First-principles data

[DFT (r2SCAN)] monoclinic HfO2 (P21/c), C on O's site next to La on Hf's site, charge 0, at a 4-fold site of O, C1 symmetry, atom: the defect's C, with 1 O, 3 Hf and 1 La as neighbours: on-site force constant along the stiffest axis (all other atoms fixed) = 28.6 eV/Å², middle eigenvalue of the on-site force-constant matrix with all other atoms held fixed = 27.3 eV/Å², lowest eigenvalue of the single-atom Hessian (all other atoms frozen) = 8.83 eV/Å²